- rhombohedral YOF [R-3m], Bi on Y's site: DD-RSH-CAM (remark: a further charge may be stable; the carriers may be the host's own; a charge may not be stable) most positive thermodynamically stable charge state 2 e
- Zn$_4$SeS$_3$ [No. 215], Fe on the Zn site (FeZn), chemically ordered alloy: HSE (remark: this method missed its lab check) most positive thermodynamically stable charge state 1 e, minimum stable charge q$_{min}$ 0.00 e
- Al$_8$SbAs$_7$ [No. 216], C interstitial (C$_{i}$), chemically ordered alloy: r2SCAN with HSE06 band edges (remark: a lower state may be missing) most positive thermodynamically stable charge state 1 e
- sellaite (magnesium difluoride), C on the Mg site (CMg): r2SCAN with HSE06 band edges most positive thermodynamically stable charge state 2 e, minimum stable charge q$_{min}$ -2 e
- Ga$_3$AlP$_4$ [No. 215], Mg interstitial (Mg$_{i}$), chemically ordered alloy: DD-RSH-CAM (remark: a further charge may be stable; a lower state may be missing; this method missed its lab check) most positive thermodynamically stable charge state 2 e, minimum stable charge q$_{min}$ 0.00 e
- cadmium(II) telluride, Ag on the Cd site (AgCd): HSE most positive thermodynamically stable charge state 0.00 e, minimum stable charge q$_{min}$ -1 e
- Ga$_7$AlAs$_8$ [No. 216], Ge on the Ga site (GeGa), ordered alloy, Wyckoff position 4a, coordinated by 4 As at an average distance of 2.46 Å: r2SCAN with HSE06 band edges (remark: this method missed its lab check) most positive thermodynamically stable charge state 1 e, minimum stable charge q$_{min}$ 0.00 e
- InAlP$_2$ [No. 115], Re on the In site (ReIn): DD-RSH-CAM (remark: a charge may not be stable) most positive thermodynamically stable charge state 2 e
- rutile GeO2 [P42/mnm], Rh on Ge's site: DD-RSH-CAM most positive thermodynamically stable charge state 1 e, minimum stable charge q$_{min}$ -1 e
- MgZn3Se4 [P-43m], Ba on Zn's site, an ordered alloy: r2SCAN with HSE06 band edges (remark: a further charge may be stable) most positive thermodynamically stable charge state 1 e, minimum stable charge q$_{min}$ 0.00 e
- cubic strontium titanium trioxide, Rh on the Sr site (RhSr): HSE (remark: a charge may not be stable; a further charge may be stable) most positive thermodynamically stable charge state 3 e
- Bi3SbTe6 [R-3m], interstitial W, an ordered alloy: r2SCAN+rVV10 with HSE06 band edges (remark: a lower state may be missing; this method missed its lab check) most positive thermodynamically stable charge state 3 e, minimum stable charge q$_{min}$ 0.00 e
- rhombohedral lanthanum aluminium oxide, Au interstitial (Au$_{i}$): DD-RSH-CAM (remark: a further charge may be stable; a lower state may be missing; this method missed its lab check) most positive thermodynamically stable charge state 3 e
- orthorhombic diantimony trisulfide, Mg on the Sb site (MgSb), Wyckoff position 4c, coordinated by 6 S at an average distance of 2.84 Å: DD-RSH-CAM (remark: this method missed its lab check) most positive thermodynamically stable charge state 1 e, minimum stable charge q$_{min}$ -1 e
- Al$_4$Sb$_3$As [No. 215], Te on the Sb site (TeSb), chemically ordered alloy: r2SCAN+rVV10 with HSE06 band edges (remark: this method missed its lab check) most positive thermodynamically stable charge state 1 e, minimum stable charge q$_{min}$ 0.00 e
- Al2SbAs [P-4m2], interstitial Cr, an ordered alloy: DD-RSH-CAM (remark: a lower state may be missing; a charge may not be stable; a further charge may be stable; this method missed its lab check) most positive thermodynamically stable charge state 2 e
- Ge$_4$Se$_3$S [No. 2], Ti interstitial (Ti$_{i}$), chemically ordered alloy: r2SCAN+rVV10 with HSE06 band edges (remark: a lower state may be missing; a charge may not be stable; a further charge may be stable) most positive thermodynamically stable charge state 4 e, minimum stable charge q$_{min}$ -2 e
- ScAl$_7$N$_8$ [No. 8], Pb on the Sc site (PbSc), chemically ordered alloy: HSE (remark: this method missed its lab check) most positive thermodynamically stable charge state 1 e, minimum stable charge q$_{min}$ -1 e
- wurtzite CdSe [P63mc], Au on Cd's site: r2SCAN+rVV10 with HSE06 band edges (remark: a further charge may be stable; this method missed its lab check) most positive thermodynamically stable charge state 0.00 e, minimum stable charge q$_{min}$ -1 e
- orthorhombic diantimony triselenide, Si on the Se site (SiSe), Wyckoff position 4c, coordinated by 3 Sb at an average distance of 2.87 Å: DD-RSH-CAM (remark: a further charge may be stable) most positive thermodynamically stable charge state 4 e, minimum stable charge q$_{min}$ -2 e
- hafnium zirconate [No. 65], Mn on the Zr site (MnZr): DD-RSH-CAM (remark: the carriers may be the host's own; a charge may not be stable; this method missed its lab check) most positive thermodynamically stable charge state 3 e
- 1T-HfS2 [P-3m1], interstitial Au: HSE (remark: a lower state may be missing; a further charge may be stable; this method missed its lab check) most positive thermodynamically stable charge state 3 e, minimum stable charge q$_{min}$ 0.00 e
- In$_3$AlAs$_4$ [No. 215], Te on the As site (TeAs), chemically ordered alloy: r2SCAN+rVV10 with HSE06 band edges (remark: this method missed its lab check) most positive thermodynamically stable charge state 1 e, minimum stable charge q$_{min}$ 0.00 e
- As2Se3 [C2/m], Re on As's site, on the 4i site with 6 Se neighbours at a mean 2.68 Å: r2SCAN+rVV10 with HSE06 band edges (remark: a charge may not be stable; a further charge may be stable; this method missed its lab check) most positive thermodynamically stable charge state 2 e